one boron atom introduced into the amorphous Ru50Ta50 structure, in one cell, at the most stable site, with nearby atoms Ru 2.11, Ru 2.14, Ru 2.19, Ru 2.31, Ta 2.37, Ta 2.46, Ta 2.55, Ta 2.80 Å away, without zero-point energy | PBEsol on rescaled r2SCAN geometries (remark: not checked against measurements; a learned potential made the glass) | solution energy at the most stable site (per atom, from α-rhombohedral B) -1.38 eV
one oxygen atom introduced into the amorphous Hf41Si11N48 structure, averaged over structural models, ZPE neglected | r2SCAN (remark: not checked against measurements; a most stable site has a host atom moved to another place, and a lower one may have been missed; a learned potential made the glass) | solution energy at the most stable site (per atom, from triplet O2 gas) -5.47 eV
one bromine atom introduced into the amorphous Ti35Si22N43 structure, single cell, lowest-energy site, Ti neighbors at 2.62, 2.72 and 2.74 Å, no ZPE | PBEsol on rescaled r2SCAN geometries (remark: not checked against measurements; a site's energy may be too low, if the glass itself settled; a most stable site has a host atom moved to another place, and a lower one may have been missed; a learned potential made the glass) | solution energy at the most stable site (per atom, from Br2 gas) -2.63 eV
one bromine atom introduced into the amorphous Ta36Si14N50 structure, in one cell, at the most stable site, with nearby atoms Ta 2.63, Si 2.69, N 2.70, N 2.72, N 2.80, N 2.81, Ta 2.84, Ta 2.87, N 2.88, N 2.93, Ta 3.09 Å away, without zero-point energy | PBEsol on rescaled r2SCAN geometries (remark: not checked against measurements; the glass itself settled at a site, which makes this unsure; a learned potential made the glass) | solution energy at the most stable site (per atom, from Br2 gas) 0.64 eV
one nitrogen atom introduced into the amorphous W36Si14N50 structure, in one cell, at the most stable site, with nearby atoms Si 1.69, W 1.87, W 2.17 Å away, without zero-point energy | PBEsol on rescaled r2SCAN geometries (remark: not checked against measurements; a learned potential made the glass) | solution energy at the most stable site (per atom, from N2 gas) -1.38 eV
an extra F atom in amorphous Ta75Si25, in one cell, at the most stable site, with nearby atoms Ta 2.06, Ta 2.18, Ta 2.21, Ta 2.25 Å away, without zero-point energy | RPBE on rescaled r2SCAN geometries (remark: not checked against measurements; a most stable site has a host atom moved to another place, and a lower one may have been missed; a learned potential made the glass) | solution energy at the most stable site (per atom, from F2 gas) -2.00 eV
one boron atom introduced into the amorphous Ti37Al27C36 structure, averaged over structural models, ZPE neglected | RPBE on rescaled r2SCAN geometries (remark: not checked against measurements; a most stable site has a host atom moved to another place, and a lower one may have been missed; a learned potential made the glass) | solution energy at the most stable site (per atom, from α-rhombohedral B) -0.82 eV
one helium atom introduced into the amorphous MoN structure, in one cell, at the most stable site, with nearby atoms N 2.13, N 2.22, N 2.23, Mo 2.28, N 2.28, Mo 2.68, Mo 2.73, Mo 2.85, Mo 2.88 Å away, without zero-point energy | RPBE on rescaled r2SCAN geometries (remark: not checked against measurements; a learned potential made the glass) | solution energy at the most stable site (per atom, from He gas) 1.33 eV
one oxygen atom introduced into the amorphous Cu50Ta50 structure, single supercell, most stable site, Ta neighbour distances 2.08, 2.16, 2.20, 2.20, 2.21 Å, ZPE-uncorrected | PBEsol on rescaled r2SCAN geometries (remark: not checked against measurements; the glass itself settled at a site, which makes this unsure; a most stable site has a host atom moved to another place, and a lower one may have been missed; a learned potential made the glass) | solution energy at the most stable site (per atom, from triplet O2 gas) -4.19 eV
one nitrogen atom introduced into the amorphous Ti35Al15N50 structure, in one cell, at the most stable site, with nearby atoms Al 1.84, Ti 1.89, Ti 2.06, Ti 2.26, Ti 2.40 Å away, without zero-point energy | RPBE on rescaled r2SCAN geometries (remark: not checked against measurements; a learned potential made the glass) | solution energy at the most stable site (per atom, from N2 gas) -1.81 eV
an extra C atom in amorphous Ta50C25N25, in one cell, at the most stable site, with nearby atoms Ta 2.07, Ta 2.28, Ta 2.31, Ta 2.35, Ta 2.44 Å away, without zero-point energy | RPBE on rescaled r2SCAN geometries (remark: not checked against measurements; a most stable site has a host atom moved to another place, and a lower one may have been missed; a learned potential made the glass) | solution energy at the most stable site (per atom, from diamond) -0.09 eV
one sulfur atom introduced into the amorphous Ti37Al27C36 structure, in one cell, at the most stable site, with nearby atoms Al 2.29, Ti 2.32, Ti 2.42, Ti 2.48, Ti 2.52, Ti 2.84 Å away, without zero-point energy | RPBE on rescaled r2SCAN geometries (remark: not checked against measurements; the glass itself settled at a site, which makes this unsure; a most stable site has a host atom moved to another place, and a lower one may have been missed; a learned potential made the glass) | solution energy at the most stable site (per atom, from triplet S2 gas) -1.66 eV
an extra C atom in amorphous Ta36Si14N50, in one cell, at the most stable site, with nearby atoms Si 1.84, Ta 2.16, Ta 2.19, Ta 2.19, Ta 2.25 Å away, without zero-point energy | r2SCAN (remark: not checked against measurements; a most stable site has a host atom moved to another place, and a lower one may have been missed; a learned potential made the glass) | solution energy at the most stable site (per atom, from diamond) -0.43 eV
an extra O atom in amorphous Ru46W28N26, in one cell, at the most stable site, with nearby atoms W 2.08, W 2.09, W 2.12, W 2.29 Å away, without zero-point energy | r2SCAN (remark: not checked against measurements; a most stable site has a host atom moved to another place, and a lower one may have been missed; a learned potential made the glass) | solution energy at the most stable site (per atom, from triplet O2 gas) -2.16 eV
one bromine atom introduced into the amorphous Ti42Si8N50 structure, in one cell, at the most stable site, with nearby atoms Ti 2.53, Ti 2.61, Ti 2.65, N 2.80, Ti 2.81 Å away, without zero-point energy | RPBE on rescaled r2SCAN geometries (remark: not checked against measurements; the glass itself settled at a site, which makes this unsure; a cell of the glass isn't fully settled; a most stable site has a host atom moved to another place, and a lower one may have been missed; a learned potential made the glass) | solution energy at the most stable site (per atom, from Br2 gas) -0.77 eV
an extra F atom in amorphous W2C, in one cell, at the most stable site, with nearby atoms W 2.21, W 2.25, W 2.39, C 2.50, W 2.62, W 2.79 Å away, without zero-point energy | RPBE on rescaled r2SCAN geometries (remark: not checked against measurements; a most stable site has a host atom moved to another place, and a lower one may have been missed; a learned potential made the glass) | solution energy at the most stable site (per atom, from F2 gas) -1.15 eV
an extra Cl atom in amorphous TiSi, in one cell, at the most stable site, with nearby atoms Ti 2.40, Ti 2.43, Ti 2.44, Ti 2.51, Ti 2.70 Å away, without zero-point energy | r2SCAN (remark: not checked against measurements; a site's energy may be too low, if the glass itself settled; a most stable site has a host atom moved to another place, and a lower one may have been missed; a learned potential made the glass) | solution energy at the most stable site (per atom, from Cl2 gas) -0.45 eV
one carbon atom introduced into the amorphous Al60Ti40 structure, averaged over structural models, ZPE neglected | PBEsol on rescaled r2SCAN geometries (remark: not checked against measurements; a learned potential made the glass) | solution energy at the most stable site (per atom, from diamond) -1.12 eV
one bromine atom introduced into the amorphous Ta2N structure, averaged over structural models, ZPE neglected | PBEsol on rescaled r2SCAN geometries (remark: not checked against measurements; a cell of the glass isn't fully settled; a most stable site has a host atom moved to another place, and a lower one may have been missed; a site's energy may be too low, if the glass itself settled; a learned potential made the glass) | solution energy at the most stable site (per atom, from Br2 gas) 0.00 eV
one sulfur atom introduced into the amorphous Ti35Al15N50 structure, in one cell, at the most stable site, with nearby atoms Ti 2.35, Ti 2.39, Ti 2.45, Ti 2.50, Al 2.54, Ti 2.60 Å away, without zero-point energy | RPBE on rescaled r2SCAN geometries (remark: not checked against measurements; a site's energy may be too low, if the glass itself settled; a most stable site has a host atom moved to another place, and a lower one may have been missed; a learned potential made the glass) | solution energy at the most stable site (per atom, from triplet S2 gas) -2.26 eV
one nitrogen atom introduced into the amorphous Ru80P20 structure, averaged over structural models, ZPE neglected | r2SCAN (remark: not checked against measurements; a learned potential made the glass) | solution energy at the most stable site (per atom, from N2 gas) 0.42 eV